Calculated properties

Q: What does LDA give for a neutral Sc vacancy in rock-salt ScN (Fm-3m) (32-atom cell) (remark: doubtful: the moment doesn't fit the electron count, so bands are partly filled on this k-mesh)?
A: The M_tot per cell is 0.819 μ_B and the largest local magnetic moment (spin contribution) is 0.084 μ_B.

Q: What does PBE0@PBE give for the (11-20) surface of Ga2AlPAs2 (P3m1) (6.0 Å film)?
A: The CBM depth below vacuum is 4.34 eV.

Task: estimate the RPBE+D3 result for Sn2GeSi (110) (No. 12) (hydrogen-terminated film, 18.3 Å thick).
Answer: calculated min. direct gap 0.386 eV

Q: What does GGA-PBEsol give for In3PAs2 (110) (No. 20) (film thickness 11.4 Å)?
A: The surface energy is 0.80 J m⁻².

Task: estimate the HSEsol result for Al2NP (No. 156).
Answer: calculated min. direct gap 0.178 eV

Q: What does RPBE give for Ni3Al4 (No. 12) (remark: doubtful: it includes the strain energy of another functional's geometry)?
A: The E_f is -0.36 eV atom⁻¹.

Q: What does GGA-PBE give for AuFeSe2 (11-20) (No. 160) (film thickness 4.1 Å)?
A: The electron work function is 5.32 eV.

Q: What does PET-MAD-S 1.6 (machine-learned potential) give for a neutral In-on-Al antisite (site 1 of 3) in InAl3N3P (Cm) (24-atom cell, from the pure elements)?
A: The formation energy is 2.02 eV.

Q: What does r²SCAN give for neutral antisite gallium on the scandium sublattice (6-fold site) in GaScO3 (No. 8) (30-site supercell, all Δμ = 0 relative to the elemental phases)?
A: The formation energy is 4.57 eV.

Q: What does MACE-MPA-0 (machine-learned potential) give for HfWO4 (No. 7)?
A: The mean atomic volume is 11.7 Å³/atom.

Q: What does PET-OMAD-S (machine-learned potential) give for a silver substitutional on magnesium (16-fold site) in Mg16ScAl12 (No. 217) (1 out of 16)?
A: The substitutional energy is 0.08 eV.

Q: What does GGA-PBEsol give for the (100) surface of SnSiO4 (P21) (9.3 Å film) (remark: doubtful: it includes the strain energy of another functional's geometry)?
A: The surface energy is 0.32 J m⁻².

Q: What does revTPSS give for IrO2 (Pa-3)?
A: The D(E) averaged from about 0.4 eV below to about 0.4 eV above E_F is 0.618 states/eV per atom.

Q: What does GGA-PBE give for Zn5Se4Te (No. 119)?
A: The a-axis lattice constant is 4.123 Å, the cell parameter along the c axis is 29.00 Å, the mass per unit volume is 5.191 g/cm3, the mean NN distance is 2.508 Å and the minimum atomic pair distance r_min is 2.493 Å.

Task: estimate the LDA result for a slab model of the (0001) surface of niobium disilicide (thickness ~9 Å, Ta replacing the outermost Nb atoms).
Answer: electron work function 4.41 eV

Task: estimate the GGA-PBEsol result for a two-dimensional crystal of Ni2Ga2S4BrCl3.
Answer: D(E) averaged from about 0.4 eV below to about 0.4 eV above E_F 0.393 states/eV per atom, largest local magnetic moment (spin contribution) 0.034 μ_B and mixing energy relative to isostructural NiGaS2Br2 and NiGaS2Cl2 sheets -4.846 meV per atom

Q: What does MACE-MPA-0 (machine-learned potential) give for GaB3SbP3 (No. 160)?
A: The E_f is 0.01 eV atom⁻¹.

Task: estimate the r2SCAN+D4+SOC result for the (10-10) surface of NaHg2 (P6/mmm) (13.4 Å film) (remark: doubtful: it includes the strain energy of another functional's geometry).
Answer: surface energy 0.68 J m⁻²

Task: estimate the LDA result for Ta3Nb5N8 (No. 6).
Answer: D(E) averaged from about 0.4 eV below to about 0.4 eV above E_F 0.195 states/eV per atom

Task: estimate the MACE-MPA-0 (machine-learned potential) result for a lead substitutional on mercury in CsCl-type LiHg (1 out of 16).
Answer: substitutional energy 0.24 eV

Task: estimate the GGA-PBEsol result for a phosphorus substitutional on oxygen (next to 1 Al and 2 Ga) in GaAlO3 (No. 8) (8.33% P-doped).
Answer: a-axis lattice constant 12.66 Å, unit cell dimension b 3.086 Å, cell parameter along the c axis 5.703 Å, mean dopant–neighbour distance over the 3 closest atoms 2.180 Å and volume change per atom 8.447 %

Q: What does PET-OMat-S (machine-learned potential) give for LaPtNiSi2 (I4mm)?
A: The E_f is -0.88 eV atom⁻¹.

Task: estimate the PET-OMAD-S (machine-learned potential) result for GaAlPSb (No. 160) (remark: without LO-TO splitting).
Answer: maximum zone-center phonon frequency (no LO-TO splitting) 379 1/cm

Task: estimate the GGA-PBEsol result for Al2AsN (010) (No. 8) (film thickness 7.1 Å).
Answer: E_vac − E_VBM 4.47 eV

Task: estimate the GGA-PBE result for a slab model of the (111) surface of AuGa2 (thickness ~14 Å, Sb replacing the outermost Ga atoms).
Answer: electron work function 4.27 eV

Task: estimate the GGA-PBE result for a zirconium substitutional on titanium in ScTiH4 (No. 166) (1 out of 4).
Answer: D(E) averaged from about 0.4 eV below to about 0.4 eV above E_F 0.309 states/eV per atom

Task: estimate the PET-OMat-S (machine-learned potential) result for In substituting for Sn in ZnSnO3 (R3c) (1 in 8).
Answer: substitutional energy 1.35 eV

Q: What does GGA-PBE give for a slab model of the (010) surface of PdAuSn8 (thickness ≈ 12 Å, indices referred to the ordered cell)?
A: The electron work function is 4.00 eV.

Q: What does LAK give for Sr4Al3InSn4 (P3m1)?
A: The D(E) averaged from about 0.4 eV below to about 0.4 eV above E_F is 0.195 states/eV per atom.

Q: What does HSE06@PBE give for a two-dimensional crystal of SnGeSeTe (No. 6) (3L)?
A: The calculated min. direct gap is 0.870 eV.

Q: What does GGA-PBEsol give for an yttrium substitutional on europium in fluorite europium(II) fluoride (12.5% Y-doped)?
A: The a-axis lattice constant is 5.731 Å, the mean dopant–neighbour distance over the 8 closest atoms is 2.285 Å and the volume change per atom is -0.991 %.

Task: estimate the HSE06@PBE result for Li3PS2Se2 (No. 42) (remark: doubtful: the step to a band edge, which was taken from another method's bands, may not hold here).
Answer: calculated E_g 3.27 eV